Calculations on cubic TiFeSb [F-43m] (temperature: 1600) with PET-OMat, by classical dynamics yield a mean CLTE, 300 K to 1600 K (MD, universal potential) of 10.8 10⁻⁶/K.